formula & case & theory & remark & result \\
\hline
amorphous SiO2 with 4.1 F per nm² & N atom (bonded to H and 2 C; donating an H bond to F) of intact adsorbed imidazole, coverage 0.69 per nm² & PBEsol ΔSCF on r2SCAN+rVV10 geometries & its lab check passed, but had no case like this; one small patch, and a learned potential made the glass; the surface is metastable, as it has a lower form & nitrogen 1s ionisation energy referred to the adsorbate-free surface's vacuum level after calibration against a single measured line 407.76 eV \\
amorphous InGaZnO4 (cooled at 3 K/ps) & O atom (bonded to 1 In, 1 Ga and 2 Zn; 2.50 Å from the defect) at an O vacancy holding one H (charge +1; as H on metal; the missing O was bonded to 2 Ga and 1 Zn; nearest metals Ga at 1.7 Å, Zn at 1.8 Å, Ga at 2.1 Å, Zn at 3.6 Å and In at 3.6 Å) & r2SCAN & not checked against measurements; a learned potential made the glass; includes a lasting rearrangement of the glass; without the cell's charged background, about 0.2 eV higher per unit of positive charge; with the core hole its sign may differ & initial-state O 1s binding energy relative to the average for oxygen in the defect-free film -0.04 eV; initial-state O 1s core-level shift (CLS) from the same atom's binding energy in the pristine structure 0.23 eV \\